Relaxed structures from a DFT study of these cases:
- C on O's site with added H near the interface of amorphous SiO2 on amorphous InGaZnO4 (model 2)
- C on O's site near the interface of amorphous SiO2 on amorphous InGaZnO4 (model 2)

They can include metastable forms and reference structures, such as a clean host or a free molecule. Learned potentials proposed many of the starting structures, and made any amorphous part.

A periodic cell (CGa20In20O149Si35Zn20, charge +5, net moment 1 μB), relaxed in r2SCAN:
245
Lattice="11 0 0 0 11 0 0 0 26.7144" pbc="T T T"
O 1.37 7.064 0.036
In 10.961 9.27 0.015
O 0.2 2.1 0.057
O 3.824 9.255 0.131
O 7.395 3.561 0.178
Zn 8.145 0.648 0.494
Zn 5.468 10.638 0.54
O 7.039 9.498 0.657
Zn 0.004 3.901 0.764
O 6.89 6.856 0.803
O 9.702 10.758 0.997
Zn 2.888 7.706 1.159
O 9.917 8.047 1.319
Ga 2.695 10.55 1.323
Zn 0.01 6.553 1.605
Zn 0.044 0.956 1.698
Zn 2.788 2.566 1.664
O 4.063 6.341 1.74
O 9.536 5.085 1.786
O 1.626 9.153 1.873
In 6.369 3.194 2.032
O 4.385 10.907 2.067
O 7.736 1.675 2.164
O 1.453 3.957 2.21
In 8.422 9.002 2.341
O 1.915 0.95 2.39
O 4.412 2.979 2.574
In 5.851 6.876 2.709
O 1.223 6.75 3.085
In 2.867 5.391 3.171
O 6.278 8.911 3.349
O 10.501 1.836 3.359
O 6.81 4.741 3.417
Ga 8.648 5.407 3.412
Ga 8.811 1.202 3.511
O 8.056 7.14 3.459
Ga 4.742 9.912 3.636
Ga 1.657 8.445 3.67
O 3.522 8.522 3.799
O 8.886 10.404 3.796
In 0.418 3.507 4.085
Zn 4.574 1.911 4.211
Zn 1.95 0.555 4.339
O 4.546 6.111 4.399
O 6.353 0.942 4.517
O 9.63 4.472 4.682
O 3.877 0.183 4.753
O 0.932 9.87 4.768
O 1.826 4.767 5.002
Zn 7.252 8.209 5.128
O 4.511 3.528 5.249
Ga 5.826 4.879 5.181
O 8.258 1.783 5.271
Zn 9.95 10.083 5.356
C 7.179 1.031 5.462
Ga 3.917 7.521 5.504
O 1.699 2.104 5.585
O 1.994 7.624 5.667
O 6.652 6.473 5.882
O 5.257 8.868 5.905
Ga 2.865 3.599 6.034
O 8.855 8.683 6.112
In 0.256 6.3 6.353
Ga 1.448 9.226 6.493
O 7.064 0.392 6.554
In 8.977 3.615 6.576
O 6.867 4.055 6.585
O 10.46 0.386 6.738
In 4.751 10.716 6.766
Ga 0.686 1.659 7.204
O 10.911 3.347 7.328
O 4.149 6.747 7.263
O 4.665 1.616 7.407
Ga 7.371 5.85 7.428
O 2.768 10.074 7.366
O 9.23 5.581 7.471
O 0.175 8.472 7.571
Zn 5.568 7.986 7.712
Zn 8.808 0.577 7.763
Zn 6.256 2.599 7.827
O 2.96 4.088 7.768
Ga 9.138 8.458 7.917
O 8.2 2.382 8.245
Ga 3.046 5.86 8.422
O 1.145 6.072 8.391
O 7.391 7.66 8.394
O 1.759 1.419 8.676
Zn 3.505 2.442 8.697
O 5.234 9.584 8.796
Zn 0.112 4.48 8.921
O 8.639 10.011 8.868
O 7.023 5.245 9.184
Ga 0.704 7.782 9.331
O 9.856 7.436 9.439
In 3.172 9.759 9.366
O 5.574 2.808 9.675
O 2.684 7.691 9.681
O 10.273 1.496 9.78
Ga 8.607 6.093 9.865
Ga 8.854 2.674 9.982
O 3.938 5.392 10.047
Zn 10.098 10.55 10.136
Ga 5.636 4.569 10.174
In 7.013 9.02 10.178
O 0.821 9.546 10.167
Ga 1.079 1.997 10.323
O 9.491 4.462 10.252
O 1.015 3.909 10.645
O 3.157 2.503 10.651
In 4.929 1.447 11.175
O 3.541 10.758 11.168
Ga 3.64 7.135 11.254
O 7.95 7.117 11.268
O 7.838 2.158 11.384
Ga 2.745 4.17 11.42
O 6.186 10.625 11.383
O 8.866 9.755 11.513
O 5.367 7.839 11.61
O 0.819 1.146 11.922
O 5.885 4.667 11.962
Zn 10.66 4.742 11.954
In 1.614 10.207 12.049
O 0.001 6.636 12.1
O 2.817 5.859 12.306
In 7.82 0.34 12.426
In 9.572 8.061 12.483
O 2.875 8.488 12.474
In 4.689 9.57 12.724
Zn 7.083 3.31 12.773
In 6.756 6.31 12.849
O 5.682 1.952 13.116
O 2.751 3.449 13.151
Zn 1.443 7.207 13.267
O 0.313 9.074 13.499
O 10.565 3.663 13.563
In 1.147 2.123 13.728
O 8.122 4.597 13.696
O 9.015 0.807 13.914
O 8.262 7.279 13.95
O 2.009 10.963 14.014
O 5.598 10.635 14.203
In 3.394 5.061 14.264
O 5.208 6.269 14.331
Si 5.419 1.203 14.59
Si 9.386 4.108 14.637
Si 0.947 9.995 14.763
O 2.122 6.573 15.035
O 8.78 9.435 14.954
O 3.979 1.591 15.191
Si 9.29 10.933 15.234
Si 8.16 8.03 15.4
O 10.881 10.956 15.47
O 6.52 1.812 15.602
O 1.576 2.727 15.583
O 8.906 2.888 15.565
O 4.027 8.266 15.582
O 9.934 5.228 15.686
Si 5.261 7.226 15.681
O 6.591 8.098 15.744
O 1.515 9.002 15.868
Si 3.039 2.501 16.142
Si 2.538 7.79 16.069
O 3.808 4.035 16.154
Si 7.924 1.939 16.422
O 8.557 0.467 16.545
O 8.959 7.391 16.62
O 5.06 6.222 16.913
Si 9.401 5.894 17.083
Si 4.57 4.783 17.448
O 3 1.981 17.64
O 8.108 5.097 17.634
O 2.584 7.415 17.612
O 7.861 2.466 17.927
O 5.812 3.908 17.885
O 10.471 6.026 18.269
Si 7.341 3.904 18.41
O 0.66 0.818 18.452
O 3.547 4.898 18.658
Si 1.95 1.768 18.847
Si 2.522 7.904 19.162
O 2.928 9.453 19.327
O 9.82 9.774 19.304
O 1.381 3.175 19.387
Si 10.806 0.047 19.609
O 1.047 7.57 19.684
Si 10.84 6.514 19.78
O 2.874 1.034 19.964
O 7.449 3.998 20.004
O 3.534 7.073 20.086
Si 3.789 5.495 20.162
O 9.913 1.119 20.46
O 9.672 7.391 20.495
Si 2.525 10.538 20.466
O 0.223 5.184 20.645
O 5.321 5.395 20.587
Si 9.292 8.959 20.643
O 0.934 10.474 20.633
Si 1.324 3.993 20.777
O 7.705 9.024 21.008
O 2.763 4.684 21.109
Si 6.507 4.519 21.206
Si 9.426 0.547 21.899
O 1.055 2.888 21.947
O 5.764 3.284 21.948
O 9.828 9.923 21.912
O 3.162 10.264 21.909
O 7.809 0.504 22.064
O 7.393 5.432 22.17
O 5.679 9.868 22.319
Si 7.27 9.966 22.271
Si 4.375 10.58 22.888
O 4.642 1.152 23.077
O 10.104 1.458 23.058
Si 0.495 2.242 23.299
Si 5.201 2.63 23.276
O 8.964 7.29 23.327
O 9.665 4.873 23.405
Si 8.312 5.796 23.423
O 7.825 9.565 23.768
O 3.944 3.433 24.001
O 1.371 1.211 24.25
O 0.983 6.054 24.28
Si 8.97 8.56 24.32
O 6.442 2.68 24.352
O 0.515 3.448 24.395
O 4.026 9.965 24.357
Si 10.845 4.905 24.472
O 7.504 5.524 24.784
O 10.368 9.183 24.8
O 3.188 7.463 24.928
Si 4.146 8.701 25.32
Si 2.07 6.4 25.418
O 5.679 8.185 25.45
Si 3.57 3.623 25.545
O 8.339 7.933 25.735
Si 1.381 1.419 25.849
Si 6.347 2.733 25.935
O 2.786 4.986 25.873
O 10.336 5.039 26.034
O 2.711 2.367 26.27
O 4.945 3.455 26.414
O 6.422 1.188 26.513
Si 6.923 8.12 26.46
O 1.586 10.932 26.534
In 8.347 5.497 26.621

A periodic cell (CGa20In20O149Si35Zn20, charge +6), relaxed in r2SCAN:
245
Lattice="11 0 0 0 11 0 0 0 26.7144" pbc="T T T"
O 1.355 7.073 0.029
In 10.938 9.311 0.002
O 0.188 2.13 0.095
O 3.806 9.285 0.115
O 7.377 3.574 0.17
Zn 8.145 0.697 0.504
Zn 5.457 10.628 0.577
O 7.03 9.495 0.655
Zn 10.948 3.912 0.778
O 6.882 6.852 0.794
O 9.685 10.786 1.016
Zn 2.881 7.746 1.106
O 9.918 8.081 1.318
Ga 2.687 10.57 1.332
Zn 10.987 6.56 1.527
Zn 0.05 0.96 1.713
Zn 2.809 2.588 1.677
O 9.521 5.082 1.768
O 4.007 6.379 1.754
O 1.595 9.17 1.847
In 6.377 3.208 2.042
O 4.368 10.862 2.106
O 7.819 1.769 2.166
O 1.476 3.974 2.284
In 8.403 9.009 2.32
O 1.922 0.973 2.402
O 4.436 2.961 2.587
In 5.83 6.859 2.68
O 1.103 6.758 3.106
In 2.788 5.472 3.197
O 6.226 8.878 3.333
O 10.541 1.768 3.435
O 6.789 4.785 3.427
Ga 8.651 5.423 3.394
Ga 8.82 1.2 3.518
O 8.069 7.156 3.463
Ga 1.538 8.476 3.623
Ga 4.699 9.887 3.697
O 8.812 10.403 3.802
O 3.391 8.556 3.851
In 0.423 3.479 4.1
Zn 4.54 1.954 4.25
Zn 1.927 0.567 4.347
O 4.482 6.143 4.394
O 6.353 1.058 4.517
O 9.675 4.514 4.662
O 3.851 0.221 4.768
O 0.868 9.891 4.756
Zn 7.232 8.226 5.082
O 1.667 4.842 5.164
Ga 5.784 4.929 5.192
O 8.296 1.782 5.291
O 4.43 3.605 5.254
Zn 9.893 10.111 5.355
C 7.174 1.079 5.466
Ga 3.807 7.566 5.469
O 1.689 2.139 5.608
O 1.807 7.585 5.652
O 5.181 8.938 5.816
O 6.581 6.527 5.92
Ga 2.816 3.646 6.101
O 8.809 8.706 6.105
In 0.312 6.202 6.404
O 7.035 0.423 6.544
In 8.985 3.606 6.544
Ga 1.343 9.229 6.487
O 6.894 4.092 6.55
O 10.479 0.351 6.781
In 4.697 10.748 6.772
Ga 0.682 1.656 7.232
O 9.349 5.68 7.173
O 4.042 6.857 7.19
O 2.686 10.068 7.341
O 4.631 1.658 7.4
O 10.901 3.352 7.357
Ga 7.465 5.903 7.391
Zn 5.58 7.986 7.583
O 0.108 8.391 7.551
Zn 8.786 0.55 7.768
Zn 6.254 2.625 7.79
O 2.967 4.14 7.829
Ga 9.107 8.437 7.907
O 8.21 2.377 8.219
Ga 3.067 5.939 8.427
O 1.128 6.027 8.394
O 7.358 7.652 8.362
O 1.756 1.478 8.717
Zn 3.521 2.492 8.749
O 5.213 9.566 8.712
O 8.604 9.982 8.871
Zn 0.199 4.406 8.991
O 7.211 5.183 9.123
Ga 0.663 7.752 9.335
In 3.181 9.703 9.322
O 9.823 7.366 9.416
O 5.575 2.87 9.623
O 2.623 7.664 9.648
O 10.241 1.445 9.815
O 4.201 5.641 9.893
Ga 8.826 2.639 9.977
Ga 8.658 6.035 9.986
Ga 5.735 4.626 10.122
In 6.958 8.976 10.173
O 0.747 9.51 10.153
Zn 10.025 10.501 10.173
O 9.544 4.398 10.266
Ga 1.02 1.934 10.37
O 3.228 2.512 10.719
O 1.021 3.832 10.72
In 5.003 1.467 11.147
O 3.524 10.749 11.092
Ga 3.739 7.077 11.174
O 7.98 7.064 11.329
O 6.15 10.645 11.308
O 7.782 2.11 11.357
O 8.805 9.703 11.542
Ga 2.696 4.035 11.59
O 5.422 7.9 11.553
O 5.978 4.675 11.914
O 0.827 1.107 11.985
Zn 10.665 4.689 12.018
In 1.633 10.161 11.981
O 0.014 6.587 12.08
O 2.944 5.764 12.241
In 7.737 0.285 12.449
O 2.903 8.402 12.37
In 9.595 8.038 12.521
In 4.639 9.579 12.69
Zn 7.118 3.292 12.772
In 6.802 6.282 12.91
O 5.692 1.97 13.141
Zn 1.498 7.166 13.191
O 2.665 3.423 13.313
O 0.363 9.03 13.441
O 10.562 3.616 13.616
O 8.144 4.587 13.709
In 1.084 2.029 13.842
O 8.924 0.797 13.918
O 2.202 10.793 13.942
O 8.29 7.29 13.997
O 5.665 10.619 14.115
In 3.424 5.071 14.303
O 5.212 6.32 14.316
Si 5.458 1.168 14.596
Si 9.389 4.1 14.681
Si 1.035 9.952 14.682
O 2.138 6.591 14.993
O 8.936 9.4 15.035
O 10.99 0.073 15.195
O 4.029 1.536 15.231
Si 9.365 10.939 15.198
Si 8.186 8.04 15.45
O 6.58 1.682 15.63
O 8.896 2.891 15.602
O 4.016 8.29 15.59
O 1.589 2.583 15.683
O 9.945 5.233 15.706
Si 5.27 7.269 15.682
O 6.599 8.151 15.734
O 1.459 8.985 15.872
O 3.825 4.008 16.148
Si 2.523 7.795 16.063
Si 3.085 2.45 16.18
Si 7.972 1.881 16.454
O 8.739 0.469 16.563
O 8.905 7.351 16.687
O 5.073 6.217 16.877
Si 9.412 5.868 17.123
Si 4.597 4.776 17.436
O 2.569 7.404 17.598
O 3.086 1.989 17.699
O 8.162 5.018 17.676
O 5.841 3.898 17.854
O 7.849 2.389 17.958
O 10.504 6.027 18.282
Si 7.353 3.842 18.428
O 0.704 0.82 18.451
O 3.57 4.899 18.64
Si 1.992 1.769 18.872
Si 2.536 7.904 19.151
O 2.934 9.457 19.3
O 9.834 9.784 19.292
O 1.409 3.172 19.406
Si 10.83 0.052 19.599
O 1.075 7.565 19.703
Si 10.862 6.517 19.796
O 2.891 1.026 20.003
O 7.438 3.926 20.021
Si 3.813 5.503 20.142
O 3.574 7.082 20.052
O 9.944 1.128 20.452
O 9.691 7.402 20.496
Si 2.534 10.519 20.464
O 5.348 5.393 20.552
Si 9.306 8.971 20.633
O 0.944 10.458 20.625
O 0.237 5.186 20.662
Si 1.349 4.005 20.787
O 7.717 9.038 20.994
O 2.787 4.706 21.1
Si 6.512 4.513 21.202
Si 9.444 0.558 21.888
O 9.837 9.933 21.907
O 3.163 10.21 21.903
O 1.088 2.915 21.975
O 5.75 3.317 21.983
O 7.827 0.52 22.053
O 7.417 5.447 22.128
O 5.69 9.899 22.299
Si 7.281 9.983 22.253
Si 4.373 10.585 22.864
O 4.592 1.167 23.033
O 10.119 1.469 23.05
Si 0.502 2.256 23.308
Si 5.169 2.629 23.281
O 8.974 7.293 23.324
O 9.658 4.87 23.407
Si 8.311 5.803 23.396
O 7.817 9.568 23.756
O 3.918 3.433 24.016
O 1.367 1.229 24.274
O 0.975 6.062 24.27
Si 8.961 8.567 24.308
O 4.042 9.987 24.347
O 6.399 2.632 24.374
O 0.5 3.454 24.422
Si 10.838 4.915 24.47
O 7.475 5.527 24.743
O 10.354 9.201 24.795
O 3.167 7.491 24.926
Si 4.139 8.723 25.304
Si 2.058 6.416 25.405
O 5.662 8.184 25.454
Si 3.555 3.645 25.556
O 8.328 7.93 25.726
Si 1.367 1.454 25.869
O 2.778 5.012 25.878
Si 6.314 2.735 25.951
O 10.328 5.073 26.036
O 2.692 2.399 26.301
O 4.926 3.48 26.43
Si 6.913 8.123 26.451
O 6.394 1.209 26.586
In 8.318 5.496 26.573
O 1.56 10.967 26.559

A periodic cell (CGa20HIn20O149Si35Zn20, charge +7), relaxed in r2SCAN:
246
Lattice="11 0 0 0 11 0 0 0 26.7144" pbc="T T T"
O 0.21 2.041 0.123
O 7.443 3.615 0.086
O 3.779 9.23 0.156
Zn 8.249 0.666 0.528
Zn 10.909 3.827 0.729
O 7.075 9.519 0.663
Zn 5.547 10.717 0.681
O 6.964 6.916 0.872
Zn 2.862 7.685 1.114
O 9.97 7.932 1.098
O 9.729 10.66 1.103
Ga 2.766 10.486 1.376
Zn 0.072 6.47 1.47
Zn 2.848 2.591 1.587
Zn 0.154 0.829 1.721
O 9.562 5.02 1.713
O 3.926 6.261 1.764
In 6.504 3.31 1.946
O 1.584 9.139 1.887
O 7.982 1.883 2.141
In 8.518 8.819 2.18
O 4.464 10.678 2.212
O 4.6 2.767 2.325
O 1.496 3.883 2.275
O 2.034 0.94 2.399
In 5.707 6.81 2.632
O 1.082 6.698 3.117
O 6.848 4.928 3.336
In 2.74 5.396 3.284
Ga 8.812 5.375 3.379
O 6.379 8.677 3.384
Ga 8.877 1.32 3.546
O 10.67 1.473 3.563
O 8.665 7.175 3.586
Ga 1.509 8.409 3.643
O 8.735 10.396 3.769
Zn 4.596 1.778 3.925
O 3.367 8.47 3.87
Ga 4.793 9.735 3.856
In 0.545 3.275 4.107
H 7.838 10.269 4.125
Zn 1.921 0.474 4.362
O 6.41 0.698 4.387
O 4.453 6.101 4.426
O 9.664 4.156 4.523
O 3.838 0.221 4.73
O 0.873 9.807 4.838
O 4.537 3.483 4.968
Zn 7.586 7.96 5.023
O 1.795 4.634 5.136
Ga 5.807 4.902 5.099
O 8.138 1.776 5.245
C 7.048 1.049 5.423
Ga 3.781 7.529 5.498
Zn 10.014 10.224 5.464
O 1.731 2.03 5.67
O 1.748 7.445 5.75
O 5.067 9.061 5.739
O 6.567 6.543 5.844
Ga 3.165 3.276 6.177
O 8.79 8.946 6.151
In 0.441 5.763 6.4
In 8.965 3.565 6.525
O 6.869 4.104 6.467
O 6.737 0.702 6.604
Ga 1.382 9.082 6.578
O 10.291 0.693 6.72
In 4.546 10.898 6.74
O 9.316 5.677 6.855
O 4.29 1.907 7.24
Ga 0.665 1.781 7.258
Ga 7.489 5.943 7.322
O 4.061 7.056 7.259
O 10.94 3.542 7.352
Zn 5.705 8.152 7.418
O 2.661 10.092 7.382
Zn 6.135 2.708 7.665
O 3.061 4.229 7.745
O 0.093 8.771 7.805
Zn 8.732 0.604 7.89
Ga 9.104 8.497 7.93
O 8.145 2.438 8.22
O 7.371 7.665 8.244
O 1.134 6.047 8.41
Ga 3.073 6.007 8.387
O 5.323 9.717 8.607
O 1.633 1.633 8.813
Zn 3.422 2.644 8.912
O 8.496 10.011 8.913
O 7.206 5.192 9.033
Zn 0.192 4.47 9.127
O 9.788 7.183 9.211
In 3.372 9.629 9.292
Ga 0.567 7.777 9.394
O 5.513 3.006 9.465
O 2.498 7.76 9.685
O 10.046 1.445 9.925
O 4.212 5.804 9.853
Ga 8.642 2.686 10.017
Ga 8.591 6.024 9.967
Ga 5.705 4.744 10.061
In 6.857 9.085 10.233
O 9.477 4.383 10.294
Zn 9.75 10.562 10.366
Ga 0.805 1.909 10.452
O 0.116 9.171 10.655
O 0.971 3.776 10.814
O 3.391 2.578 10.862
O 3.296 10.683 11.012
In 5.263 1.762 11.205
Ga 3.689 7.095 11.216
O 7.958 7.164 11.219
O 5.935 10.788 11.348
O 7.531 2.151 11.369
O 5.358 8.021 11.56
O 8.484 9.76 11.644
Ga 2.627 3.985 11.718
O 6.046 4.759 11.845
In 1.51 10.066 11.924
O 0.805 1.068 12.055
Zn 10.506 4.694 12.095
O 10.988 6.539 12.08
O 2.985 5.712 12.271
In 9.653 8.125 12.344
O 2.828 8.318 12.388
In 7.466 0.26 12.714
In 4.386 9.726 12.734
In 6.786 6.471 12.834
Zn 7.167 3.445 12.88
Zn 1.44 7.112 13.244
O 5.832 2.076 13.383
O 2.595 3.431 13.445
O 8.359 4.87 13.423
O 0.358 8.952 13.533
O 10.506 3.555 13.671
O 9.033 0.826 13.791
O 2.401 10.571 13.845
In 1.012 2.041 13.908
O 8.276 7.583 13.885
O 5.674 10.654 14.085
O 5.285 6.306 14.324
In 3.455 5.092 14.354
Si 9.308 4.19 14.61
Si 5.476 1.157 14.746
Si 1.164 9.888 14.652
O 0.15 0.109 15.014
O 2.161 6.603 15.04
Si 9.508 0.083 15.133
O 8.863 9.627 15.243
O 4.018 1.502 15.299
O 8.278 3.121 15.25
Si 8.238 8.163 15.419
O 4.076 8.276 15.599
Si 5.327 7.248 15.704
O 1.558 2.491 15.766
O 9.918 5.107 15.778
O 6.669 8.1 15.814
O 6.574 1.363 15.899
O 1.543 9.025 15.93
Si 2.584 7.806 16.105
Si 3.061 2.42 16.242
O 3.796 3.98 16.182
O 9.146 0.907 16.445
Si 7.977 2.006 16.408
O 9.096 7.399 16.523
O 5.05 6.18 16.869
Si 9.397 5.921 17.111
Si 4.578 4.753 17.461
O 2.633 7.415 17.638
O 8.028 5.257 17.651
O 3.102 1.973 17.764
O 8.026 2.616 17.872
O 5.838 3.875 17.854
O 10.463 5.996 18.296
Si 7.362 3.981 18.392
O 0.713 0.783 18.48
O 3.568 4.888 18.674
Si 1.988 1.74 18.918
Si 2.532 7.894 19.195
O 9.818 9.762 19.294
O 1.389 3.147 19.425
O 2.936 9.44 19.379
Si 10.816 0.025 19.615
O 1.043 7.562 19.672
Si 10.847 6.5 19.8
O 7.473 4.022 19.983
O 2.864 1.007 20.073
O 3.521 7.05 20.128
Si 3.794 5.476 20.186
O 9.917 1.1 20.459
O 9.672 7.377 20.503
Si 2.502 10.499 20.532
O 5.331 5.387 20.591
Si 9.279 8.944 20.626
O 0.242 5.18 20.671
O 0.909 10.429 20.663
Si 1.331 3.979 20.805
O 7.685 9.006 20.963
O 2.781 4.651 21.133
Si 6.536 4.531 21.19
Si 9.402 0.527 21.887
O 5.836 3.281 21.944
O 9.788 9.9 21.915
O 7.781 0.487 22.035
O 1.044 2.89 21.991
O 3.099 10.199 21.991
O 7.428 5.466 22.129
Si 7.232 9.948 22.216
O 5.641 9.84 22.264
Si 4.366 10.564 22.88
O 4.632 1.141 22.994
O 10.078 1.427 23.061
Si 5.229 2.594 23.23
Si 0.467 2.206 23.312
O 9.019 7.292 23.324
O 9.677 4.86 23.396
Si 8.34 5.808 23.384
O 7.755 9.533 23.727
O 3.976 3.409 23.952
O 1.022 6.013 24.219
O 1.34 1.169 24.271
O 6.455 2.569 24.333
Si 8.942 8.586 24.274
O 0.479 3.397 24.44
Si 10.871 4.885 24.443
O 4.096 10.019 24.404
O 7.502 5.54 24.735
O 10.308 9.274 24.768
O 3.178 7.511 24.871
Si 2.11 6.392 25.342
Si 4.135 8.728 25.328
Si 3.606 3.622 25.487
O 5.639 8.148 25.515
O 8.307 7.94 25.697
O 2.852 5.003 25.814
Si 1.394 1.407 25.859
Si 6.381 2.728 25.902
O 10.388 5.072 26.016
O 2.709 2.392 26.241
O 4.978 3.453 26.356
In 8.396 5.565 26.534
Si 6.919 8.148 26.458
O 6.505 1.226 26.614
In 0.027 9.263 26.639
O 1.61 10.928 26.582
O 1.398 7.052 26.684

A periodic cell (CGa20HIn20O149Si35Zn20, charge +7), relaxed in r2SCAN:
246
Lattice="11 0 0 0 11 0 0 0 26.7144" pbc="T T T"
O 1.356 7.07 0.041
In 10.921 9.354 0.004
O 0.191 2.15 0.098
O 7.391 3.571 0.142
O 3.816 9.338 0.127
Zn 8.13 0.716 0.516
Zn 5.453 10.636 0.606
Zn 10.897 3.929 0.73
O 7.027 9.502 0.665
O 6.871 6.854 0.79
O 9.673 10.818 1.031
Zn 2.884 7.786 1.08
O 9.923 8.119 1.33
Ga 2.693 10.607 1.342
Zn 10.96 6.571 1.49
Zn 2.77 2.645 1.625
Zn 0.051 0.98 1.71
O 9.497 5.087 1.746
O 3.992 6.409 1.757
O 1.607 9.201 1.851
In 6.361 3.231 1.992
O 7.781 1.778 2.194
O 4.375 10.878 2.162
O 1.437 4.004 2.254
In 8.383 9 2.323
O 1.933 1.018 2.409
O 4.405 3.02 2.55
In 5.821 6.825 2.675
In 2.722 5.517 3.148
O 1.037 6.783 3.109
O 6.206 8.835 3.323
O 6.749 4.78 3.419
Ga 8.628 5.409 3.371
Ga 8.795 1.185 3.527
O 10.531 1.723 3.461
O 8.065 7.141 3.467
Ga 1.513 8.488 3.606
Ga 4.679 9.827 3.719
O 8.771 10.389 3.818
O 3.371 8.498 3.853
In 0.373 3.484 4.042
Zn 4.489 1.857 4.05
Zn 1.876 0.577 4.346
O 4.404 6.028 4.433
O 6.314 1.044 4.571
O 9.617 4.462 4.63
O 3.82 0.195 4.786
O 0.85 9.884 4.755
O 1.599 4.866 5.116
Zn 7.226 8.18 5.077
Ga 5.756 4.858 5.193
O 8.281 1.748 5.317
O 4.432 3.42 5.343
Zn 9.874 10.099 5.353
C 7.148 1.072 5.505
Ga 3.786 7.513 5.473
O 1.663 2.148 5.599
O 1.798 7.581 5.684
O 5.171 8.904 5.775
O 6.545 6.479 5.908
Ga 2.725 3.701 6.031
O 8.791 8.692 6.117
In 0.284 6.246 6.43
H 4.604 2.325 6.497
In 9.002 3.601 6.53
Ga 1.326 9.238 6.493
O 7.002 0.439 6.603
O 6.891 4.054 6.559
In 4.682 10.71 6.744
O 10.502 0.328 6.793
O 9.326 5.677 7.149
Ga 0.69 1.653 7.24
O 4.037 6.897 7.223
O 4.691 1.745 7.313
O 2.655 10.117 7.335
O 10.91 3.353 7.364
Ga 7.443 5.901 7.387
Zn 5.569 8.026 7.593
O 0.098 8.383 7.565
Zn 8.806 0.522 7.772
O 2.994 4.183 7.753
Zn 6.401 2.67 7.918
Ga 9.092 8.427 7.917
O 8.291 2.365 8.25
O 1.115 6.02 8.411
Ga 3.053 5.963 8.436
O 7.323 7.653 8.37
O 5.162 9.674 8.631
O 1.817 1.525 8.698
Zn 3.513 2.625 8.78
O 8.61 9.968 8.892
Zn 0.194 4.394 9.003
O 7.2 5.16 9.117
In 3.15 9.703 9.316
O 9.796 7.338 9.408
Ga 0.642 7.734 9.365
O 5.498 2.86 9.607
O 2.622 7.657 9.65
O 10.31 1.422 9.819
O 4.164 5.595 9.909
Ga 8.899 2.602 10.024
Ga 8.648 6.005 10.008
Ga 5.725 4.628 10.135
In 7 8.941 10.222
O 0.75 9.495 10.164
Zn 10.03 10.494 10.2
O 9.552 4.384 10.288
Ga 1.09 1.929 10.385
O 3.212 2.508 10.74
O 1.037 3.837 10.721
O 3.516 10.74 11.089
In 4.973 1.437 11.172
Ga 3.736 7.076 11.178
O 7.781 2.066 11.34
O 6.147 10.629 11.293
O 7.981 7.032 11.359
O 5.412 7.918 11.485
Ga 2.7 4.05 11.613
O 8.796 9.675 11.555
O 6.013 4.643 11.91
O 0.851 1.101 11.995
Zn 10.699 4.704 12.031
In 1.637 10.15 12.001
O 0.042 6.605 12.051
O 2.956 5.771 12.264
O 2.914 8.398 12.378
In 7.707 0.25 12.484
In 9.612 8.032 12.556
In 4.649 9.559 12.695
Zn 7.144 3.242 12.769
In 6.86 6.203 12.966
O 5.673 1.97 13.131
Zn 1.513 7.161 13.211
O 2.681 3.42 13.324
O 0.382 9.018 13.459
O 10.59 3.623 13.616
O 8.149 4.53 13.736
O 8.962 0.777 13.889
In 1.097 2.021 13.853
O 8.341 7.235 14.024
O 2.219 10.784 13.955
O 5.715 10.625 14.087
In 3.433 5.061 14.332
O 5.229 6.315 14.299
Si 5.473 1.17 14.596
Si 9.421 4.078 14.699
Si 1.054 9.946 14.704
O 2.152 6.588 15.007
O 8.948 9.381 14.993
O 0 0.061 15.209
Si 9.377 10.922 15.184
O 4.05 1.505 15.253
Si 8.214 8.023 15.459
O 6.618 1.714 15.585
O 8.975 2.846 15.612
O 4.039 8.282 15.575
O 1.608 2.565 15.689
O 9.956 5.229 15.709
Si 5.29 7.258 15.675
O 6.624 8.135 15.717
O 1.483 8.98 15.889
Si 2.551 7.793 16.075
Si 3.101 2.427 16.197
O 3.842 3.985 16.153
Si 7.998 1.868 16.447
O 8.716 0.429 16.542
O 8.933 7.355 16.704
O 5.091 6.195 16.857
Si 9.419 5.858 17.133
Si 4.608 4.764 17.441
O 8.152 5.006 17.643
O 2.619 7.405 17.607
O 3.091 1.974 17.715
O 7.861 2.377 17.945
O 5.844 3.877 17.863
O 10.495 5.999 18.302
Si 7.363 3.83 18.419
O 0.699 0.816 18.456
O 3.57 4.908 18.63
Si 1.986 1.763 18.884
Si 2.547 7.905 19.161
O 2.95 9.456 19.313
O 9.818 9.786 19.3
O 1.407 3.173 19.406
Si 10.824 0.045 19.605
O 1.068 7.579 19.668
Si 10.869 6.521 19.804
O 2.877 1.024 20.022
O 7.465 3.923 20.009
Si 3.821 5.495 20.14
O 3.557 7.072 20.081
O 9.948 1.128 20.46
O 5.366 5.391 20.512
O 9.7 7.403 20.509
Si 2.527 10.512 20.474
Si 9.303 8.97 20.645
O 0.936 10.436 20.622
O 0.27 5.203 20.677
Si 1.363 4.004 20.789
O 7.714 9.03 21.007
O 2.816 4.676 21.1
Si 6.534 4.529 21.177
Si 9.438 0.561 21.892
O 9.83 9.935 21.92
O 3.146 10.202 21.919
O 1.085 2.922 21.979
O 5.781 3.345 21.98
O 7.82 0.521 22.054
O 7.437 5.488 22.08
O 5.681 9.903 22.299
Si 7.271 9.986 22.254
Si 4.367 10.602 22.854
O 4.58 1.189 22.982
O 10.107 1.478 23.056
Si 0.489 2.268 23.306
Si 5.176 2.637 23.254
O 8.986 7.31 23.327
O 9.663 4.889 23.381
Si 8.316 5.822 23.362
O 7.798 9.574 23.765
O 3.934 3.448 23.998
O 1.359 1.243 24.273
O 0.982 6.081 24.264
Si 8.951 8.582 24.309
O 6.397 2.599 24.36
O 0.488 3.469 24.424
Si 10.838 4.939 24.447
O 4.051 10.038 24.358
O 7.457 5.527 24.694
O 10.337 9.227 24.805
O 3.147 7.547 24.947
Si 4.136 8.77 25.305
Si 2.059 6.439 25.402
Si 3.568 3.671 25.532
O 5.647 8.204 25.466
O 8.318 7.928 25.728
Si 1.366 1.479 25.861
Si 6.314 2.731 25.931
O 2.804 5.043 25.861
O 10.311 5.114 26.011
O 2.692 2.432 26.284
O 4.937 3.498 26.415
In 8.293 5.514 26.522
Si 6.903 8.134 26.453
O 1.56 -0.001 26.573
O 6.375 1.224 26.612
